Si(110) with adsorbed H covering the rest of the surface, band of the rock of CH3 bonded to Si (mixed with the wag of SiH2 bonded to C and Si; the higher in wavenumber of 2 such; 2 modes per cell) at the reacting site after the step SiH3CH3(g) → SiH2CH3* + H* (at two bonded surface atoms (bare Si and bare Si)), simulation cell of 1.3 nm²
functional: r2SCAN+rVV10
remark: the product may have lower forms
harmonic vibrational frequency (intensity-weighted average): 872 1/cm
harmonic freq. (deuterated, H → D): 679 1/cm

(101) surface of α-cristobalite SiO$_2$ with 4.9 Q³ silanols/nm², band of the bend of OH bonded to Hf and Si (one mode per cell) at the reacting site after the step O-H* + Hf(NEtMe)4 → O-Hf(NEtMe)3* + HNEtMe, simulation cell of 1.6 nm²
functional: r2SCAN+rVV10
remark: such values missed their lab check in r2SCAN+rVV10; the product may have lower forms
harmonic vibrational frequency: 920 1/cm